When gaseous ZrCl3(Me-amd) (name: trichloro(N,N'-dimethylacetamidinato)zirconium) is calculated with G0W0@ωB97X-D3(BJ)//ωB97X-D3(BJ) (remark: not checked against measurements), the binding energy of occupied level 7, counted from the highest, with levels of like energy grouped is 12.3 eV, the binding energy of occupied level 8, counted from the highest, with levels of like energy grouped is 12.7 eV, the binding energy of occupied level 9, counted from the highest, with levels of like energy grouped is 12.7 eV, the binding energy of occupied level 10, counted from the highest, with levels of like energy grouped is 12.9 eV, the binding energy of occupied level 11, counted from the highest, with levels of like energy grouped is 14.4 eV and the binding energy of occupied level 12, counted from the highest, with levels of like energy grouped is 14.8 eV.
When the conversion of adsorbed CH3NC(CH3)O and adsorbed oxygen into adsorbed CH3C(O)NCH2 and adsorbed OH on Ni(111) is calculated with optB88-vdW//rev-vdW-DF2 (remark: not checked against measurements), the ΔrE for separately adsorbed species is 0.25 eV.
We ran rev-vdW-DF2//r2SCAN+rVV10 on the etch step *Ge + *OH + HBr(g) → *Ge-Br + H2O(g) (HBr turning OH into H2O; once the site has reacted with 1 HBr) on adsorbate-free rutile GeO2(110) (A_cell = 1.07 nm²) (remark: not checked against measurements; a better way to the gas may need less; sensitive to the slab's thickness) and found that its desorption energy of the gas-phase product is 2.00 eV.
When Ag on Zn's site next to Na on Zn's site in wurtzite ZnO (space group P63mc) (charge 0, spin 1, about Cs symmetry, nucleus: Zn with 4 O at 1.95 to 1.96 Å, 3.35 Å from the atom with the most spin, mean of 2 alike) is calculated with r2SCAN on HSE06 geometries (remark: the isotropic part lacks core polarization), the a_iso(⁶⁷Zn) is -5.99 MHz and the ⁶⁷Zn dipolar hyperfine coupling T (A∥ = a_iso + 2T) is -0.80 MHz.
We ran harmonic transition-state theory on optB88-vdW//rev-vdW-DF2 on the reaction AlH3(N(CH3)3)* → AlH2(N(CH3)3)* + H* on Al-terminated RuAl(100) precovered with 2.5 Me-amd per nm² (1.61 nm² cell, Me-amd: N,N'-dimethylacetamidinate) (remark: the same calculation in rev-vdW-DF2 missed its lab check on clean surfaces' barriers; any barrier to entering the layer is left out; may be too fast, as any rise to the separated fragments isn't counted) and found that its log10 of the probability of reaction per impinging gas molecule at 300 °C, provided the layer does not block it is 0.0.
We ran optB88-vdW//rev-vdW-DF2 on the reaction Ir(EtCp)(cod)* → Ir(cyclo[C(CH2CH2)CHCHCHCH])(cod)* + H* on Ir(100) (cod: 1,5-cyclooctadiene) (remark: the same calculation in rev-vdW-DF2 missed its lab check) and found that its reaction barrier measured from the adsorbed reactant is 0.68 eV and its apparent activation energy relative to the gas-phase reactant is -1.15 eV.
We ran ωB97M-V//r2SCAN+rVV10 on the reaction O-SnMe3* + H2O → O-SnMe2(OH)* + CH4 (co-reactant's ligand exchange; following O-H* + SnMe4 → O-SnMe3* + CH4; the grafted Sn is bonded to one O of the surface) on hydroxylated β-Ga2O3(010) surface (5.8 terminal OH nm⁻², 5.8 bridging OH nm⁻²) (in-plane supercell area 1.37 nm²) (remark: r2SCAN+rVV10 missed its lab check on barriers) and found that its barrier height referenced to the adsorbed state is 1.53 eV, its apparent barrier referenced to separated reactants is 0.62 eV and its reverse activation energy from the adsorbed products is 1.78 eV.
When a Zn atom (bonded to 5 O; 3.18 Å from the defect) at interstitial H (charge -1; as H on metal; nearest metals In at 1.8 Å, In at 1.9 Å, Zn at 2.8 Å, Ga at 2.9 Å and Zn at 3.2 Å) in In-Ga-Zn oxide (amorphous, 5:1:3 metal atomic ratio) is calculated with DFT (r2SCAN) (remark: not checked against measurements; a learned potential made the glass; usually not the lowest form at this charge; without the cell's charged background, about 0.2 eV higher per unit of positive charge; with the core hole its sign may differ), the Zn 1s binding energy shift in the initial-state approximation, relative to the Zn mean in the pristine film is -0.04 eV and the ΔEB(Zn 1s, initial state) with respect to the same site in the defect-free cell is 0.17 eV.
We ran DFT (r2SCAN) on the (0001) surface of Ti2AlN (space group P63/mmc) (MAX-phase structure, 27.2 Å slab, relaxed in the 1×1 cell, cut between atomic planes 2.24 Å apart, with Ti outermost on one side and Al on the other, on the side cut with Al outermost, for the Ti atom 2.22 Å below the outermost atom) (remark: r2SCAN probably overstates the clean faces' magnetism) and found that its z − z_bulk (z along the outward surface normal) is 0.00 Å, its lateral atomic relaxation from the bulk-truncated position is 0.00 Å, its Bader charge is 1.33 e, its shortest titanium-nitrogen distance is 2.085 Å and its on-site magnetic moment m is 0.00 μB.
We ran LDA on r2SCAN+rVV10 geometries on an unsupported 6-cation-layer ZrO2 (010) slab cleaved from the antipolar Pbca phase (2 O replaced with 2 NH per face per 51 Å² surface unit cell, indices based on a 10.1 × 5.3 × 5.1 Å unit cell) (remark: not checked against measurements; the bare film is only metastable) and found that its reaction energy relative to the bare film per O replaced by NH, with NH3 consumed and H2O released (negative if favorable) is 0.801 eV.
When a C atom (bonded to 3 H and N; one of 8 alike) of intact adsorbed Hf(NMe2)4 on non-crystalline HfO2 carrying 6.7 OH per nm² of surface (coverage 0.84 × 10¹⁴ cm⁻²) is calculated with PBEsol ΔSCF on r2SCAN+rVV10 geometries (remark: not checked against measurements; one small patch, and a learned potential made the glass; at best metastable, as a reacted form is lower; a bond of the surface opens), the core-level C 1s binding-energy shift relative to C bonded to 3 H and N in gaseous Hf(NMe2)4, a mean over 8 such atoms is -0.64 eV.
When the mean line of the regular Ge atoms inside the amorphous GeO2 in a stack of Ge(001) with an overlayer of GeO2 is calculated with PBEsol ΔSCF on HSE06 geometries (remark: one small model of the interface; includes this model's interface dipole), the Ge 2p binding energy shift relative to the average inside the Ge layer is 2.14 eV.
We ran RPBE on rescaled rev-vdW-DF2 geometries on the Rh(111) slab with a single Nb-for-Rh substitution at 4.3 Å depth (remark: the same calculation in rev-vdW-DF2 missed its lab check on pure metals) and found that its substitution energy of Nb for Rh relative to bulk Nb and bulk Rh is -1.85 eV.
We ran RPBE on r2SCAN geometries on zinc diffusing by the vacancy mechanism in NbB2 (niobium diboride) (space group P6/mmm) (substitutional on the Nb site, paired with V_Nb) (remark: not checked against measurements; an upper bound; activation energies built on it missed their lab check) and found that its Em in the (001) plane is 5.14 eV and its highest saddle-point energy for solute jumps, relative to the most stable solute–vacancy pair is 0.15 eV.
We ran LAK ΔSCF on r2SCAN geometries on an In atom (neighbours O at 2.14, 2.17, 2.19, 2.23, 2.30 and 2.34 Å; nearest metal In at 3.10 Å; 2.68 Å from the defect) at interstitial H (charge +1; as a hydroxyl; nearest metals In at 2.4 Å, In at 2.4 Å, In at 2.7 Å, Ga at 2.7 Å and Ga at 2.9 Å) in amorphous In-Ga-O with In:Ga = 2:1 (remark: not checked against measurements; a learned potential made the glass; without the cell's charged background, about 0.2 eV higher per unit of positive charge) and found that its core-electron binding energy shift ΔCEBE of In 3d from the In mean in the defect-free film is 0.27 eV.
When a C atom (in a molecule with no bond to the surface; bonded to H, 2 C and Ru; one of 4 alike) of intact adsorbed tricarbonyl(1,3-cyclohexadiene)ruthenium on hydroxylated α-Al2O3(0001), with 15.3 bridging OH per nm² (coverage 0.73 per nm²) is calculated with r2SCAN on r2SCAN+rVV10 geometries, the C Bader charge (ground state) is -0.10 e, the Bader charge of C with the core hole (hole charge included) is -1.15 e, the core-hole-induced increase in the adsorbate's Bader electron count (overestimates CT) is 0.06 and the spread of the C 1s initial-state shifts across like atoms (highest minus lowest) is 0.32 eV.
When Zr impurity replacing Hf at the 180° DW on (010) in the polar o-phase (Pca2_1) of HfO2 (in-register polar layers, tetragonal pattern unchanged, biaxial strain -2% normal to the polar axis, defect charge 0, non-polar parent-cell position (0, 0, 0), 1 defect/52 Å² of wall, oxygen not leaving its cation tetrahedron as the wall moves) is calculated with LDA on r2SCAN+rVV10 geometries (remark: not checked against measurements), the overall energy barrier for the domain wall to pass the defect, easier direction is 0.105 eV and the largest overall uphill energy for the domain wall to get past the defect, harder of the two directions is 0.111 eV.
We ran r2SCAN+rVV10 on the reaction O-AlMe(OiPr)* + H2O → O-Al(OH)(OiPr)* + CH4 (co-reactant's ligand exchange; following O-H* + AlMe2(OiPr) → O-AlMe(OiPr)* + CH4; the grafted Al is bonded to one O and one OH of the surface) on non-crystalline Ta2O5 with 4.7 surface OH per nm² (in-plane supercell area 1.27 nm²) (remark: not checked against measurements; one patch of a glass that a learned potential made) and found that its reactant adsorption energy (negative if bound) is -0.75 eV, its reaction energy ΔE, separated reactants → separated products is -1.40 eV, its reaction energy for the lowest-energy site found, between separated reactants and separated products is -1.46 eV, its product-complex energy relative to the separated reactants (products adsorbed, not yet desorbed) is -1.64 eV and its E_des of the gaseous product is 0.24 eV.
We ran DD-PBE0 on HSE06 geometries on a palladium atom occupying an aluminum lattice site (Pd_Al) in AlN (aluminium nitride) (charge +1, spin 1, about C3v symmetry, nucleus: N with 4 Al at 1.87 to 1.90 Å, 4.79 Å from the atom with the most spin, mean of 6 alike) and found that its isotropic hyperfine parameter A_iso of ¹⁴N is 1.12 MHz, its axial part b of the ¹⁴N hyperfine interaction (A∥ = a_iso + 2b) is 0.60 MHz, its ¹⁴N nuclear quadrupole coupling constant is -0.07 MHz and its Voronoi spin population of the atom is 0.020 electrons.
We ran HSE06 ΔSCF on a Si atom (bonded to 4 O at 1.61 to 1.63 Å; 3.4 Å from the defect's centre; 1.7 Å into the amorphous SiO2 from the interface) at interstitial H (charge -1; 2.4 Å into the amorphous SiO2 from the interface) in a stack of SiO2 on Si(111) (remark: atoms' shifts narrowly missed their lab check; one small model of the interface; a bond of the stack has broken; the frozen core made Si's shifts 12% too large in test molecules) and found that its XPS binding-energy shift of Si 2p from the same atom's defect-free value is -0.31 eV.
When a bilayer of MoSiGeN4 (N-Si-N-Mo-N-Ge-N from the bottom) on MoSiGeN4 (N-Ge-N-Mo-N-Si-N from the bottom) in AbBcBbA AbBcBbA stacking (sites lettered from the bottom, anions in capitals) is calculated with rev-vdW-DF2 (remark: not checked against measurements), the total energy relative to AbBcBbA BcCaCcB stacking is 63.20 meV per unit cell and the interlayer gap Δz between the interfacial atomic planes is 3.514 Å.
When Ti(NMe2)4 adsorbed on Si(111), with one Cl on each top Si atom (coverage 0.87 per nm², intact) is calculated with r2SCAN+rVV10 (remark: not checked against measurements; the gap nearly closes, so it's sensitive to the cell and method), the adsorbate binding energy Eb (more negative = stronger binding) is -0.56 eV.
We ran HSE06 on r2SCAN geometries on an O atom (bonded to 3 Zn; to 4 Zn without the defect; 1.63 Å from the defect) at interstitial H (charge +1; as a hydroxyl; nearest metals Zn at 2.3 Å, Zn at 2.4 Å, Zn at 2.8 Å, Zn at 2.8 Å and Zn at 2.8 Å) in amorphous In-Zn oxide (In:Zn = 1:5) (remark: such values missed their lab check; a learned potential made the glass) and found that its ¹⁷O NMR quadrupolar coupling parameter C_Q is 3.76 MHz.
When the product complex of the gas-phase abstraction Rh(Me-amd)(CO)2 + O → Rh(CH3NC(CH2)NCH3)(CO)2 + OH (triplet; Me-amd: N,N'-dimethylacetamidinate) is calculated with r2SCAN-D4//ωB97X-D3(BJ) (remark: not checked against measurements), the H(298 K) − ΣH(free reactants, 298 K) is -168.9 kJ/mol.